DFT results

According to HSE06, the (100) surface of Ni5O8 (C2/m) (13.5 Å film) (remark: not the ground state) has a maximum spin magnetic moment on a single atom of 1.704 μ_B.
At the HSE06 level, CsMoO3 (#11) shows a maximum spin magnetic moment on a single atom of 0.910 μ_B.
At the HSEsol level, an ultrathin sheet of Ti2ZrMoSe8 (#12) (1 monolayer) shows a maximum spin magnetic moment on a single atom of 1.818 μ_B.
According to BEEF-vdW, ilmenite nickel titanate (remark: not the ground state) has a maximum spin magnetic moment on a single atom of 1.533 μ_B. Measurements on it find an ordered moment of 2.2 μB (trigonal, for Ni, 4.2 K).
According to r2SCAN, a sheet of MnCoO4 (C2/m) (3 layers) has a maximum spin magnetic moment on a single atom of 2.677 μ_B.
At the r2SCAN+rVV10 level, tusionite (MnB2SnO6) shows a maximum spin magnetic moment on a single atom of 4.446 μ_B.
At the PBEsol level, calcium manganese pyrophosphate (#2) shows a maximum spin magnetic moment on a single atom of 4.338 μ_B.
At the HSE06 level, NaMoF6 (001) (#225) (d_slab = 4.2 Å) shows a maximum spin magnetic moment on a single atom of 0.858 μ_B.
According to r2SCAN, the neutral Ni vacancy (VNi) in AgNi2GaF8 (#65) (supercell size: 24 atoms) has a maximum spin magnetic moment on a single atom of 1.809 μ_B.
According to PBEsol, substitutional K on the Ra site (KRa) in Ra2ZrSnO6 (#225) (1/8 substitution) has a maximum spin magnetic moment on a single atom of 0.043 μ_B.
At the HSE06 level, the neutral C vacancy (VC) (site 1 of 2) in a sheet of zinc tetracyanoborate (supercell size: 19 atoms) (remark: doubtful: two programs disagree under PBEsol) shows a maximum spin magnetic moment on a single atom of 1.254 μ_B.
According to r2SCAN0, substitutional Mo on the Sn site (MoSn) in strontium stannate (#74) (1/8 substitution) (remark: doubtful: differences from other cells or methods may come from unequal k-meshes, smearings or other settings) has a maximum spin magnetic moment on a single atom of 1.268 μ_B.
According to r2SCAN, V2Au3 (110) (#129) (d_slab = 9.3 Å) (remark: not the ground state; doubtful) has a maximum spin magnetic moment on a single atom of 2.469 μ_B.
At the r2SCAN level, orthorhombic copper germanate (remark: not the ground state) shows a maximum spin magnetic moment on a single atom of 0.712 μ_B.
According to rMS-RPBEl, K2NaFeO3 (#67) has a maximum spin magnetic moment on a single atom of 3.752 μ_B.
At the optPBE-vdW level, Ac2ZnMnO6 (#12) shows a maximum spin magnetic moment on a single atom of 2.672 μ_B.